DFT results

Formula  Symmetry  Functional  Theoretical band gap [eV]
Ba$_{8}$Bi$_{15}$AsO$_{48}$  P312, no. 149  hybrid DFT (HSE06)  2.66
La₂PdI₂  R-3m  hybrid DFT (HSE06)  0.00
Y$_{2}$PtSe  Cmcm, no. 63  hybrid DFT (HSE06)  0.00
Mg$_{4}$Zn$_{12}$TeSe$_{15}$  Cm, no. 8  r²SCANh  2.64
NaWO$_{2}$(AsO$_{4}$)  Pna2$_{1}$, no. 33  DFT (r2SCAN)  3.57
Fe$_{2}$Be  I4/mmm, no. 139  DFT (r2SCAN)  0.00
In$_{3}$Al$_{8}$AsP$_{12}$  P1, no. 1  DD-RSH-CAM with spin-orbit coupling  0.76
AlSiS  R-3m, no. 166  hybrid DFT (HSE06)  1.48